Task: estimate the r2SCAN with semicore states result for an O atom (bonded to 1 In, 1 Ga and 1 Zn at 1.82 to 2.21 Å) in InGaZnO4 quenched into the amorphous state at 270 K ps⁻¹ (quenched structure 6, no defects) (remark: such values missed their lab check; a learned potential made the glass).
Answer: C_Q (e²qQ/h) of ¹⁷O 5.51 MHz